Simulation summary

ordered InAs0.5Sb0.5 (space group I-42d) | r2SCAN meta-GGA | ΔE_f -0.3 eV/atom
Sr3PSb (space group Pmmn) | DFT (PBEsol) | polycrystalline shear wave velocity 2.324 km s⁻¹ | Debye temperature Θ_D from the average sound velocity 238.8 K
ordered In0.6Al0.4N (space group R-3m), neutral vacant indium site (site 2 of 2), 40-atom supercell, elemental reference states | HSE06 hybrid DFT (remark: doubtful: it includes the strain energy of another functional's geometry) | ΔE_f 5.4 eV
ZrNbSb (space group Pnma), (100) surface, 11.0 Å film | optB88-vdW | work function φ 3.3 eV
ThSe2Cl2 (space group C2/m) | HSE12 (remark: doubtful) | orientationally averaged effective hole mass (harmonic average) 1.092 m_e
Rh6In3B2Sn2 (space group P-62m) | DFT (PBEsol) | density of electronic states g(E) within roughly 0.4 eV on either side of the Fermi level 0.354 states/eV per atom
Fr2CdTe2 (space group Ibam), copper dopant on a cadmium site, 1 of 6 replaced | r2SCAN+D3(BJ) (remark: doubtful: it includes the strain energy of another functional's geometry) | substitution energy 1.8 eV
InGa5TeS5 (space group Cm) | rev-vdW-DF2 | ΔE_f -0.6 eV/atom
La2Ni3Si2, thin film exposing the (001) face, around 12 Å in thickness, indices relative to the ordered structure's axes, outermost Ni exchanged for Pt | HSE06 hybrid DFT | calculated electronic band gap 0.0 eV
CoNi2Se4 (space group C2/m), (001)-oriented surface, film thickness 5.3 Å | r2SCAN meta-GGA | work function φ 5.4 eV
Sr2Cu4ZnSi3 (space group C222), gallium dopant on a silicon site (4-fold site), 1 of 9 replaced | BLYP (remark: doubtful: it includes the strain energy of another functional's geometry) | substitution energy -0.3 eV
TlNiGaF6 (space group P312), neutral interstitial oxygen atom, supercell of 27 atoms | DFT (PBEsol) | M_tot per cell 6 Bohr magnetons | maximum atom-resolved spin moment 1.670 Bohr magnetons
Y2NiGe3 (space group P6/mmm), neutral vacant nickel site, supercell of 24 atoms | HISS | density of electronic states g(E) within roughly 0.4 eV on either side of the Fermi level 0.269 states/eV per atom
IrSn (space group P-3m1) | optB88-vdW | density of electronic states g(E) within roughly 0.4 eV on either side of the Fermi level 0.441 states/eV per atom
Cs2Ga2As2O, (110) film, about 8 Å thick (on the ordered crystal's own axes), with Rb for the outermost Cs | TASK | CBM depth below vacuum 0.7 eV
Sb2Te5, neutral vacant antimony site in a sheet, supercell of 35 atoms | DFT-LDA | calculated maximum gap around the Fermi energy 0.518 eV | calculated HOMO-LUMO gap 0.000 eV